We ran DFT (r2SCAN) on spinel Mg2GeO4 and found that its absolute ratio of negative- to positive-Grüneisen mode contributions to thermal expansion at 300 K, calculated with r²SCAN is 0.00 %, its orientationally averaged coefficient of linear thermal expansion αL at 300 K from fully quasiharmonic r²SCAN calculations is 6.9 ×10⁻⁶ K⁻¹ and its thermal expansion mismatch (r2SCAN mean αL over 300–1000 K vs. 5 × 10⁻⁶/K) is 3.76 ×10⁻⁶ K⁻¹.

We ran DFT (r2SCAN) on In2AgSm (space group P4/mmm) and found that its volume is 24 Å³/atom.